Within scalar-relativistic ωB97M-V, an isolated pair of neutral C and Hg atoms (lowest electronic state found, relative to the separate atoms) (remark: not checked against measurements) is found to have an interatomic potential energy U(r) at r = 0.5 Å of 772.4 eV, an interatomic potential energy U(r) at r = 0.6 Å of 434.7 eV, an interatomic potential energy U(r) at r = 0.7 Å of 249.2 eV, an interatomic potential energy U(r) at r = 0.8 Å of 146.5 eV, an interatomic potential energy U(r) at r = 0.9 Å of 88.49 eV and an interatomic potential energy U(r) at r = 1 Å of 54.55 eV.
an isolated pair of neutral C and Ga atoms (lowest electronic state found, relative to the separate atoms) was studied in scalar-relativistic Hartree-Fock (remark: not checked against measurements), where its interatomic potential energy U(r) at r = 0.9 Å equals 48.90 eV, its interatomic potential energy U(r) at r = 1 Å equals 31.83 eV, its interatomic potential energy U(r) at r = 1.1 Å equals 20.74 eV, its interatomic potential energy U(r) at r = 1.2 Å equals 12.79 eV, its interatomic potential energy U(r) at r = 1.3 Å equals 7.455 eV and its interatomic potential energy U(r) at r = 1.4 Å equals 4.008 eV.
Within scalar-relativistic PBE0, the P–Pd pair (neutral atoms, isolated) (zero of energy at infinitely separated atoms, lowest electronic state obtained) (remark: not checked against measurements) is found to have an interatomic potential energy U(r) at r = 1.2 Å of 36.15 eV, an interatomic potential energy U(r) at r = 1.3 Å of 21.57 eV, an interatomic potential energy U(r) at r = 1.4 Å of 12.43 eV, an interatomic potential energy U(r) at r = 1.5 Å of 6.602 eV, an interatomic potential energy U(r) at r = 1.6 Å of 2.888 eV and an interatomic potential energy U(r) at r = 1.8 Å of -0.857 eV.
the Zr–Hg pair (neutral atoms, isolated) (zero of energy at infinitely separated atoms, lowest electronic state obtained) was studied in scalar-relativistic PBE0 (remark: not checked against measurements), where its interatomic potential energy U(r) at r = 0.8 Å equals 705.8 eV, its interatomic potential energy U(r) at r = 0.9 Å equals 429.6 eV, its interatomic potential energy U(r) at r = 1 Å equals 267.9 eV, its interatomic potential energy U(r) at r = 1.1 Å equals 171.1 eV, its interatomic potential energy U(r) at r = 1.2 Å equals 111.5 eV and its interatomic potential energy U(r) at r = 1.3 Å equals 73.85 eV.